* amorphous Ga37Zn34W20In9 oxide: r2SCAN with HSE06's shift (remark: a learned potential made the glass) n (λ = 633 nm) 1.942
* amorphous Zn52Ga48 oxide: r2SCAN with HSE06's shift (remark: a learned potential made the glass) n (λ = 633 nm) 1.935
* amorphous B50N50 at 2.735 g/cm³: r2SCAN with HSE06's shift (remark: a learned potential made the glass; this method failed a lab check: refractive index) n (λ = 633 nm) 2.148
* amorphous Sn44Zn30Si14In12 oxide: r2SCAN with HSE06's shift (remark: a learned potential made the glass) n (λ = 633 nm) 1.984